Computed values

Calculations on the gas-phase conversion of GeCl4 to GeCl3OOH via protonolysis by H2O2 with release of HCl with ωB97X-D3(BJ) yield a bond length r(Ge–Cl) (reactant 1, reacting bond) of 2.11 Å, a Mayer bond index for the Ge-Cl bond that reacts in the first reactant of 1.12, a Hirshfeld charge q_Ge in reactant 1 of 0.42 e, a d(H–O) of the reacting bond in the second reactant of 0.97 Å and a Mayer's bond order for the reacting hydrogen-oxygen bond in the second-listed reactant of 0.98.

With ωB97X-D3(BJ), we obtain for GeCl4 + GeH2 → GeH2ClGeCl3 (insertion, gas phase) a bond length r(Ge–Cl) (reactant 1, reacting bond) of 2.11 Å, a Mayer bond index for the Ge-Cl bond that reacts in the first reactant of 1.12 and a Hirshfeld charge q_Ge in reactant 1 of 0.42 e.